We ran TASK on the (010) facet of KCl2 [C2/m, monoclinic] (6.5 Å film) and found that its electron affinity is 2.8 eV.
We ran HSE06 on mercury replacing indium (12-fold site) in In2Au2Sn3 [I4mm, tetragonal] (1 in 10) and found that its substitution energy E_sub is 0.0 eV.
We ran r2SCAN+rVV10 on a sheet of MgPSe3 [R-3] (2 layers) and found that its directional harmonic mean hole mass ⟨1/m_h*⟩⁻¹ is 0.553 m0.
When the (010) facet of GaAl4As2Sb3 [Cm, monoclinic] (4.2 Å film) is calculated with LDA, the electron affinity is 3.7 eV.
When a neutral H interstitial in NbV2 [Fd-3m] (24-atom cell, Nb-rich) is calculated with r²SCAN, the formation energy E_f is -0.8 eV.
We ran GGA-PBEsol on the (010) facet of BaAu2SnS4 [I222, orthorhombic] (3.8 Å film) and found that its surface energy is 0.2 J/m2.
When ordered Nb3Se0.75S0.25 [Fm-3, cubic] is calculated with SevenNet-l3i5 (machine-learned potential), the bulk elastic modulus is 192 GPa.
When the (001) facet of MgBi2 [C2/m, monoclinic] (8.6 Å film) is calculated with GGA-PBEsol (remark: doubtful), the N(E) within ~0.2 eV of E_F is 0.454 states/eV per atom.
When Zn2PBr [I-42d, tetragonal] is calculated with GGA-PBEsol (remark: doubtful), the directional harmonic mean hole mass ⟨1/m_h*⟩⁻¹ is 0.685 m0.
When arsenic replacing tellurium in PtTe [R-3m, rhombohedral] (1 in 14) is calculated with r2SCAN+D3(BJ), the N(E) within ~0.4 eV of E_F is 0.436 states/eV per atom.
When the (11-20) facet of ScAgGa [P63/mmc, hexagonal] (8.9 Å film) is calculated with r²SCAN, the surface energy is 1.4 J/m2.
We ran r²SCAN on the (100) facet of SrCuSeF [P4/nmm, tetragonal] (6.0 Å film) and found that its electron affinity is 2.1 eV.
We ran r²SCAN on TiZnIn2 [P4/mmm] and found that its length of lattice vector a is 4.242 angstrom and its lattice constant c is 4.124 angstrom.
When the (010) surface of Ba2GaSnAs [P21/m] (4.6 Å film) is calculated with HSE06, the ionization potential is 3.7 eV.
When Ge substituting for Si (next to 2 Ag and 1 Si) in Y3Ag2Si4 [C2/m] (1 in 12) is calculated with r²SCAN, the N(E) within ~0.4 eV of E_F is 0.341 states/eV per atom.
When rhenium replacing aluminum in Ti3AlC [R-3m, rhombohedral] (1 in 7) is calculated with r2SCAN+SOC, the substitution energy E_sub is 0.9 eV.
When Ta4NbTe4 [I4/m, tetragonal] is calculated with GGA-PBEsol, the N(E) within ~0.4 eV of E_F is 0.593 states/eV per atom, the G_VRH is 40.84 GPa, the E_VRH is 108.0 GPa, the single-crystal elastic constant C11 is 145.8 GPa, the single-crystal elastic constant C12 is 99.32 GPa and the single-crystal elastic constant C13 is 81.23 GPa.
When the (001) facet of Nb3WMo8 [Immm, orthorhombic] (9.5 Å film) is calculated with r²SCAN, the N(E) within ~0.2 eV of E_F is 0.783 states/eV per atom.
We ran TASK on phosphorus replacing silicon in a sheet of silicon carbide (6.25% P) and found that its ionization potential is 2.9 eV.
When a sheet of TiMoSe4 [Cm] (1 layer) is calculated with vdW-DF3-opt2, the work function Φ is 5.8 eV.
When germanium replacing phosphorus (6-fold site) in Ca3Al2P4 [C2/c, monoclinic] (1 in 16) is calculated with r2SCAN+rVV10, the net spin magnetic moment per cell is 1 μB and the largest on-site spin moment is 0.253 μB.
We ran r2SCAN+SOC on the (10-10) facet of CaPt2 [P63/mmc, hexagonal] (4.6 Å film) and found that its work function Φ is 3.3 eV.
When a neutral platinum vacancy defect in CaCuPtO4 [Imma, orthorhombic] (28-atom cell, from the pure elements) is calculated with SevenNet-0 (machine-learned potential), the formation energy E_f is 2.5 eV.
Experiment gives CoB (Pnma) a band gap of 0 eV (a metal, no gap). We ran GGA-PBEsol on cobalt monoboride [Cmcm, orthorhombic] and found that its calculated VBM–CBM gap is 0.0 eV.
We ran SevenNet-l3i5 (machine-learned potential) on Ta6Ag3Au [Amm2, orthorhombic] and found that its V/N is 18 A^3/atom.
We ran PET-MAD-S 1.6 (machine-learned potential) on RbAg3Br6 [P1, triclinic] and found that its G_VRH is 5.62 GPa, its E_VRH is 15.26 GPa and its Poisson's ratio from the Hill-averaged bulk and shear moduli is 0.358.
When platinum replacing silicon in β-zirconium monosilicide [Cmcm, orthorhombic] (1 in 12) is calculated with GGA-PBEsol, the substitution energy E_sub is 0.2 eV.
We ran PET-OMAD-S+D3(BJ) (machine-learned potential) on Bi2Sb4Se4Te5 [Cm, monoclinic] (remark: without LO-TO splitting) and found that its highest-frequency Γ mode without LO–TO splitting is 177 1/cm.
When a neutral phosphorus antisite on the aluminum site in Ga3AlN2P2 [Amm2, orthorhombic] (32-atom cell, from the pure elements) is calculated with PET-OMat-S (machine-learned potential), the formation energy E_f is 2.5 eV.
When the (11-20) surface of BaMgZn2Ga2 [P-3m1] (8.8 Å film) is calculated with HSE06, the N(E) within ~0.2 eV of E_F is 0.449 states/eV per atom.
We ran r2SCAN+rVV10 on chlorine replacing tellurium (site 2 of 2) in Ta2MoSe4Te2 [P3m1, trigonal] (1 in 8) and found that its substitution energy E_sub is -0.8 eV.
We ran MACE-MPA-0 (machine-learned potential) on the (11-20) facet of Ba2Au2SnAs [P-6m2, hexagonal] (9.2 Å film) and found that its surface energy is 0.6 J/m2.